Calculations on gaseous NbOF (name: fluorooxoniobium) with binary-encounter-Bethe (BEB) theory on Hartree-Fock orbitals with an ωB97M-V threshold (remark: not checked against measurements; Hartree-Fock's electronic state may differ from DFT's) yield a total electron ionization cross section at 10 eV of 0.263 Å², a total electron ionization cross section at 12 eV of 0.570 Å², a total electron ionization cross section at 15 eV of 1.15 Å², a total electron ionization cross section at 20 eV of 2.45 Å², a total electron ionization cross section at 30 eV of 4.37 Å² and a total electron ionization cross section at 50 eV of 6.02 Å². With r2SCAN, we obtain for substitutional S on the As site at the As core of a Lomer dislocation in cubic gallium monoarsenide (GaAs) (#216) (Burgers vector 1/2⟨110⟩, line along ⟨110⟩, glide plane (001), core structure: 5/7 ring, one defect per 16.0 Å of line) (remark: the crystal between the cell's cores is strongly sheared) a dNN(S), bulk, q = +1 of 2.49 Å and a Lowdin charge of S, bulk defect in charge state +1 of -0.10 e. Calculations on Ta(NH2)Cl* + H* → Ta(NH2)* + HCl* on the N-terminated ε-TaN(10-11) surface with harmonic transition-state theory on optB88-vdW//rev-vdW-DF2 (remark: the same calculation in rev-vdW-DF2 missed its lab check on barriers; freeing the products takes more than this barrier; only an estimate, as no saddle converged; a reactant or product has no intact minimum) yield a lg(kf/s⁻¹) at 200 °C, site-normalised, unit coverages of -18.4, a lg(kf/s⁻¹) at 300 °C, site-normalised, unit coverages of -12.8 and a lg(kf/s⁻¹) at 400 °C, site-normalised, unit coverages of -8.9. Calculations on an H atom (of a hydroxyl; nearest O at 0.974 and 2.25 Å; its O has In at 2.10 Å (which has 5 O), In at 2.23 Å (5 O), In at 2.30 Å (5 O)) at interstitial H (charge -1; as a hydroxyl; nearest metals In at 2.4 Å, In at 2.7 Å, In at 2.7 Å, In at 2.7 Å and In at 2.8 Å) in amorphous In-Zn oxide (In:Zn = 5:1) with LAK on r²SCAN geometries (remark: such values missed their lab check, which had only other elements; a learned potential made the glass; it may ionize in a larger cell; metals trap two of the electrons, and in HSE06 such forms are almost never as stable as charge +1) yield an electric quadrupole coupling constant C_Q of the ²H nucleus of 0.269 MHz and a ηQ of 0.04. With HSE06 on r²SCAN geometries, we obtain for an O atom (bonded to 2 In and 1 Ga; 3.01 Å from the defect) at an O vacancy holding one H (charge +1; as H on metal; the missing O was bonded to 3 In; nearest metals In at 2.2 Å, In at 2.2 Å, In at 3.0 Å, Zn at 3.2 Å and In at 3.7 Å) in low-density amorphous InGaZnO4 (4.75 g/cm³) (remark: such values missed their lab check; a learned potential made the glass) a ¹⁷O C_Q of 5.21 MHz. With transition-state theory on HSE06-D3(BJ)//r²SCAN+rVV10, we obtain for the etch step (*Si)Si(OH)3 + H2O(g) + H2O(g) → *SiH + H2O(g) + Si(OH)4(g) (H2O breaking the last Si-Si back bond, with a second H2O as the proton's relay; once the site has reacted with 2 H2O) on Si(111) surface with each topmost Si atom bonded to one H atom (periodic slab with a lateral area of 1.15 nm²) (remark: r2SCAN+rVV10 missed its lab check on barriers) a log10 of the rate constant of crossing the barrier in s⁻¹ (from an intermediate, 25 °C) of -11.3, a log10 of the rate constant of crossing the barrier in s⁻¹ (from an intermediate, 250 °C) of -1.8 and a log10 of the rate constant of crossing the barrier in s⁻¹ (from an intermediate, 600 °C) of 3.2. Calculations on hexagonal Ti2CS (#194) (r2SCAN-relaxed structure) with PBEsol + Boltzmann transport with a constant mean free path (remark: the same calculation in r2SCAN missed its lab check) yield a normal Hall coefficient at 295 K (low field along a, negative for n-type conduction) of -20.6 ×10⁻¹⁰ m³/C, a low-field ordinary Hall coefficient RH at 295 K for B ∥ c of -7.37 ×10⁻¹⁰ m³/C and a direction-averaged initial slope dρ_H/dB of the ordinary Hall resistivity at 295 K (negative if electron-like) of -16.2 ×10⁻¹⁰ m³/C. Calculations on a C atom (bonded to 2 H, O and C) of intact adsorbed BuOH on bare TiN(100) (coverage 0.86 per nm²) with RPBE ΔSCF on r²SCAN+rVV10 geometries (remark: not checked against measurements; the hole is probably overscreened in this small cell) yield a core-level C 1s binding-energy shift (relative to C bonded to 2 H, O and C in gaseous BuOH, after adding the adsorbate-free surface's work function) of -1.58 eV.